Calculated properties

crystal  symmetry  system  method  remark  result
(0001) surface of wurtzite CoO bearing 5.7 bridging OH groups per square nanometre, representing cobalt native oxide  -  reaction Ru(EtCp)2 → C14H17Ru* + H* (by C-H scission, and then H2O leaves to the gas; Ru(EtCp)2 = bis(ethylcyclopentadienyl)ruthenium) at a full inhibitor layer of acetic acid (bound by AcOH + OH* → C2H3O2* + H2O; 5.7 per nm²), less one molecule per cell,, 1.40 nm² surface unit cell  r2SCAN+rVV10  -  transition-state Bader charge of the reacting Co atom 1.23 e; transition-state Bader charge of the reacting O atom -1.21 e; transition-state Bader charge of the reacting C atom -0.48 e; transition-state Bader charge of the reacting H atom 0.49 e
gaseous TiF4(NHMe2)  -  name: (dimethylamine)tetrafluorotitanium  binary-encounter-Bethe (BEB) theory on Hartree-Fock orbitals with an ωB97M-V threshold  not checked against measurements; Hartree-Fock's electronic state may differ from DFT's  total electron-impact ionization cross section at 100 eV 13.4 Å²; total electron-impact ionization cross section at 200 eV 11.9 Å²; total electron-impact ionization cross section at 500 eV 7.65 Å²; total electron-impact ionization cross section at 1000 eV 4.82 Å²
low-density amorphous InGaZnO₄ (5.53 g/cm³)  -  O atom (bonded to 2 In, 1 Ga and 1 Zn at 1.86 to 2.23 Å), quenched, defect-free, sample ID 4  r2SCAN meta-GGA  such values missed their lab check; a learned potential made the glass  oxygen-17 quadrupolar coupling C_Q -2.39 MHz; asymmetry parameter of the nuclear quadrupole interaction 0.27
O at an interstitial site in amorphous In-Zn oxide (In:Zn = 1:2 at. ratio)  -  at a site where it rests at charge 0 as a peroxide ion, with O bonded to Zn at 1.94 Å, In at 2.29 Å, In at 2.55 Å, and O bonded to Zn at 1.99 Å, In at 2.18 Å  HISS  a learned potential made the glass; not checked against measurements, and a related check on crystals missed; one site in one model  (2-/0) transition level below the conduction band 1.63 eV; (2-/0) transition level above the valence band 1.49 eV
a single Cu adatom on two layers of pseudomorphic W on Ta(110)  -  -  RPBE  the same calculation in r2SCAN+rVV10 missed its lab check on metal adatoms; the added element's arrangement is assumed  adsorption energy relative to the free atom (negative = bound) -3.028 eV
clean tungsten (110) surface  -  HfCl4 adsorbed on a full inhibitor layer of butanal (bound by butanal → C4H7O* + ½ H2; 4.0 per nm²), less one molecule per cell,, 1.48 nm² surface unit cell  r2SCAN+rVV10  -  shortest distance from the molecule's Cl to the surface's W 2.50 Å; shortest distance from the molecule's Hf to an inhibitor's O 2.04 Å; height of the precursor Hf atom above the topmost heavy atom of the undisturbed layer -1.7 Å; Q_Bader(adsorbate) -0.27 e
rutile-structured TiO₂ with B-for-Ti and F-for-O substitutions (1 and 1, respectively, per 8-f.u. supercell)  -  most stable configuration found, fully relaxed cell, P1 symmetry, parent rutile axes a ≤ b, monodomain response at 0 K and fixed strain  r2SCAN+rVV10 with PBEsol's Born charges and ε∞  this method missed its lab check; the cell is polar, so this may be a frozen ferroelectric's response; undoped rutile TiO2 comes out much too soft  average static permittivity ⟨εs⟩ 76.0; εa(0) 77.2; total (electronic + ionic) dielectric constant along b 80.6; c-axis static κ 70.2
amorphous multicomponent oxide with In, Ga and Zn cations in a mole ratio of 3:1:1  -  In atom (bonded to 5 O at 2.07 to 2.20 Å), quenched, defect-free, sample ID 2  LAK on r2SCAN geometries  such values missed their lab check, which had only other elements; a learned potential made the glass  ¹¹⁵In nuclear quadrupole coupling constant (C_Q) 249 MHz
reaction Sc(CH3CH(CH2)CH3)Cp2* → ScCp2* + CH3CH(CH2)CH3* on Al/Sc-terminated Al3Sc(111)  -  -  harmonic transition-state theory on r2SCAN+rVV10//rev-vdW-DF2  the same calculation in rev-vdW-DF2 missed its lab check on barriers  common logarithm of the rate constant of the back reaction in s⁻¹ per site, at 300 °C and unit coverages 4.8
amorphous Ga-Zn oxide (Ga:Zn = 1:2)  -  Zn atom (bonded to 4 O; 2.94 Å from the defect) at an O vacancy holding one H (charge -1; as H on metal; the missing O was bonded to 1 Ga and 3 Zn; nearest metals Zn at 1.5 Å, Zn at 1.6 Å, Zn at 1.8 Å, Zn at 2.0 Å and Zn at 3.3 Å)  HSE06 on r2SCAN geometries  such values missed their lab check; a learned potential made the glass; metals trap two of the electrons, and in HSE06 such forms are almost never as stable as charge +1  electric quadrupole interaction constant C_Q(⁶⁷Zn) 27.1 MHz
lanthanum-doped GaN, hexagonal BN-like polymorph with planarity enforced, 33.3% cation-site doping  -  zero stress, one Ga₃₂La₁₆N₄₈ special quasirandom structure (SQS)  r2SCAN+rVV10  -  effective CN of Ga 3.5; mean interatomic distance from Ga to its bonded neighbors 1.951 Å; effective CN of La 4.2; mean interatomic distance from La to its bonded neighbors 2.394 Å; effective CN of N 2.7; mean interatomic distance from N to its bonded neighbors 1.975 Å
amorphous HfO2 with 6.7 OH per nm²  -  reaction OH* + Hacac → acac* + H2O (Hacac = acetylacetone (enol)), 1.19 nm² cell  HSE06-D3(BJ)//r2SCAN+rVV10  not checked against measurements; one patch of a glass that a learned potential made  ΔEr for forming the adsorbed products from the non-interacting reactants -1.24 eV; ΔE_rxn (separated reactants → separated products) -0.63 eV; energy required to desorb the gaseous product 0.61 eV
reaction Ni(Cp)* + O* → Ni(cyclo[CCHCHCHCH])* + OH* on Ni(111)  -  -  optB88-vdW//rev-vdW-DF2  the same calculation in rev-vdW-DF2 missed its lab check  Ea relative to separately adsorbed reactants 1.53 eV
amorphous oxide of In and Ga in the atomic ratio 3:1  -  O atom (bonded to 3 In and 1 Ga; 3.63 Å from the defect) at interstitial H (charge +1; as a hydroxyl; nearest metals In at 2.7 Å, In at 2.8 Å, In at 2.8 Å, In at 3.0 Å and In at 3.0 Å)  HSE06 on r2SCAN geometries  such values missed their lab check; a learned potential made the glass; includes a lasting rearrangement of the glass  oxygen-17 quadrupolar coupling C_Q 1.66 MHz
the second intermediate in the aqueous cleavage of the Si-Ge bond of SiH2(GeH3)-GeH3 (a cluster model of SiGe) by HO2⁻ (keeping its O-O bond)  -  3 further explicit waters, etchant at 1 mol/L, associative path; at this point: with the bond broken and a new group on the center  B3LYP-D4/C-PCM  -  silicon–germanium separation along the bond to the leaving group 4.230 Å; silicon–oxygen distance in the new bond 1.698 Å; angle of the new bond relative to the bond to the leaving group 76 degrees
GaAs  F-43m  ordered alloy with B on 1 of 8 Ga sites, neutral Ga7BAs8 cell of symmetry F-43m, in tension along [111], other stresses relaxed  r2SCAN meta-GGA  -  B-As bond length (most elongated bond of this type) under a tensile strain of 0% 2.214 Å; B-As bond length (most elongated bond of this type) under a tensile strain of 1% 2.234 Å; B-As bond length (most elongated bond of this type) under a tensile strain of 2.5% 2.269 Å; B-As bond length (most elongated bond of this type) under a tensile strain of 5% 2.343 Å; B-As bond length (most elongated bond of this type) under a tensile strain of 7.5% 2.448 Å; B-As bond length (most elongated bond of this type) under a tensile strain of 8.8% 2.617 Å